{"formula": "Cs3Nb2AsSe11", "sg": "Cc", "xc": "r2SCAN+rVV10", "mean Bader charge (Cs) [e]": 0.81, "mean Bader charge (Nb) [e]": 1.73, "mean Bader charge (As) [e]": 0.44, "mean Bader charge (Se) [e]": -0.57}
{"formula": "CeIn3Cl6", "sg": "P21/c", "xc": "r2SCAN+U", "theoretical band gap [eV]": 2.13}
{"formula": "monoclinic iron distannide", "sg": "C2/m, #12", "xc": "r2SCAN", "magnetic moment [μB/atom]": 0.77}
{"formula": "trigonal LiAgNpCl6", "sg": "P-31c, #163", "xc": "r2SCAN+rVV10", "electron density of states mass [m_e]": 22, "effective density of conduction states at 300 K [per cm³]": 2.6e+21, "distance to the next conduction band of its spin [eV]": 0.00, "hole mass [m_e]": 9.5, "hole density of states mass [m_e]": 6.5, "effective density of valence states at 300 K [per cm³]": 4.1e+20}
{"formula": "monoclinic AgMnInTe3", "sg": "Cm, #8", "xc": "r2SCAN+rVV10", "gap slope with pressure [meV/GPa]": 68.9, "theoretical gap slope with log volume [eV]": -2.98, "theoretical least direct gap slope with log volume [eV]": -3.00, "log moment slope with log volume": 0.17, "hydrostatic bulk modulus [GPa]": 43.3}
{"formula": "cubic AgV4Te8", "sg": "F-43m, #216", "xc": "HSE06", "theoretical band gap [eV]": 0.00}
{"formula": "orthorhombic HfRhAs", "sg": "Pnma, #62", "xc": "HSE06", "theoretical band gap [eV]": 0.00}
{"formula": "cubic YAu4Sb", "sg": "F-43m, #216", "xc": "r2SCAN", "states at the Fermi level per eV per atom of its element (Y 4d)": 0.24, "states at the Fermi level per eV per atom of its element (Au 5d)": 0.022, "states at the Fermi level per eV per atom of its element (Sb 5s)": 0.014, "states at the Fermi level per eV per atom of its element (Sb 5p)": 0.20}
{"formula": "orthorhombic YMgO", "sg": "Cmce, #64", "xc": "r2SCAN", "unscreened plasma energy of free electrons [eV]": 2.35, "least unscreened plasma energy over polarisations [eV]": 0.33, "lowest plasmon [eV]": 4.18, "width of clear window above plasmon [eV]": 0.15, "plasmonic quality −ε1/ε2 at 633 nm": 0.66, "sunlight absorbed by an opaque piece [%]": 32}
{"formula": "monoclinic Pd8GeSb2", "sg": "C2/m, #12", "xc": "r2SCAN", "states at the Fermi level [per eV per atom]": 0.36}
{"formula": "orthorhombic ScNiGe", "sg": "Pnma, #62", "xc": "r2SCAN", "unscreened plasma energy of free electrons [eV]": 3.56, "least unscreened plasma energy over polarisations [eV]": 2.84, "lowest plasmon [eV]": 16.86, "sunlight absorbed by an opaque piece [%]": 50, "daylight through a 10 nm film [%]": 30, "width of hyperbolic range [eV]": 0.00}
{"formula": "rutile-type palladium difluoride", "xc": "r2SCAN", "gap slope with pressure [meV/GPa]": 0.5, "theoretical gap slope with log volume [eV]": -0.05, "theoretical least direct gap slope with log volume [eV]": -0.06, "log moment slope with log volume": 0.19, "hydrostatic bulk modulus [GPa]": 104}
{"formula": "rhombohedral Ti2MnPdSb2", "sg": "R3m, #160", "xc": "r2SCAN", "nearest neighbours (Ti–Mn) [Å]": 2.56, "nearest neighbours (Mn–Sb) [Å]": 2.60, "nearest neighbours (Ti–Pd) [Å]": 2.66}
{"formula": "orthorhombic CaCuAl4", "sg": "Cmcm, #63", "xc": "r2SCAN", "formation energy [eV/atom]": -0.28}
{"formula": "trigonal RbAuGa2Br8", "sg": "P-3, #147", "xc": "r2SCAN+rVV10", "nearest neighbours (Ga–Br) [Å]": 2.34, "nearest neighbours (Au–Br) [Å]": 2.83, "nearest neighbours (Rb–Br) [Å]": 3.83}
{"formula": "monoclinic Gd5O4(SeO3)2Br3", "sg": "C2/m, #12", "xc": "r2SCAN", "mean field temperature [K]": 10, "Curie Weiss temperature [K]": -15, "magnon bandwidth [meV]": 0.78, "fastest magnon speed [km/s]": 0.099}